formula  symmetry  case  theory  remark  result
VMnB6  Cm  -  HSE06 hybrid DFT  -  density of states N(E) averaged over approximately E_F ± 0.2 eV 0.120 states/eV per atom; spin polarization near E_F 23.98 %; maximum local spin moment 2.475 μ_B
Ti3Te2Se  C2/m  -  r2SCAN+D3(BJ)  -  cell length a 14.83 Å; b lattice parameter 4.941 Å; c-axis lattice parameter 6.943 Å; crystal density 6.237 g/cm3; nearest-neighbor distance averaged over all atoms 2.661 Å; β (conventional cell) 90.32 degrees
C20H13Br2As  P-1  -  r2SCAN+D4  doubtful: it includes the strain energy of another functional's geometry  formation energy from the elements 0.0 eV/atom
GeH4  I-43m  at p = 1 GPa  r2SCAN+D3(BJ)  doubtful: two programs disagree under rVV10  m_e* 0.84 m0
Ni5Fe  Pmmm  sheared by +2.25% between the [001] and [010] axes  DFT-LDA  -  density of states N(E) averaged over approximately E_F ± 0.2 eV 1.180 states/eV per atom; spin polarization near E_F -69.12 %; maximum local spin moment 2.633 μ_B
BaZrPbO5  C2/c  -  N12-SX  -  E_onset (α = 10 μm⁻¹) 3.601 eV; reflectivity R(λ = 589 nm) 13.06 %; RI at 589 nm 2.132; Im(ñ) at 589 nm 0.000; RI at 193 nm 2.364; Im(ñ) at 193 nm 0.294
Bi2O3  P31c  (0001) biaxial strain, ε = -1.2%  DFT (PBEsol)  -  energy difference ΔE with respect to the unstrained lattice 2.194 meV atom⁻¹; average in-plane stress (tensile positive) -1.807 GPa
Zr4NiGaN2  P-6m2  -  DFT (PBEsol)  -  density of states N(E) averaged over approximately E_F ± 0.2 eV 0.678 states/eV per atom
HgCu2GeS4  Pmn2_1  at p = 12 GPa  Hartree-Fock  -  E_onset (α = 10 μm⁻¹) 8.778 eV; reflectivity R(λ = 589 nm) 11.88 %; RI at 589 nm 2.052; Im(ñ) at 589 nm 0.000; RI at 193 nm 2.257; Im(ñ) at 193 nm 0.000
NiPd4Co5  P3m1  uniaxial strain ε = +2% along [1-100]  DFT (PBEsol)  -  cell length a 2.649 Å; c-axis lattice parameter 20.67 Å; crystal density 10.44 g/cm3; nearest-neighbor distance averaged over all atoms 2.499 Å; shortest Ni–X distance (X in the first shell) 2.426 Å; longest Ni bond length in the first coordination shell 2.649 Å
Mo3Ti4  C2/m  -  DFT-LDA  -  density of states N(E) averaged over approximately E_F ± 0.2 eV 1.330 states/eV per atom
Sn3Cd4Se2Te5  R3m  -  DFT-LDA  -  computed electronic band gap 0.0 eV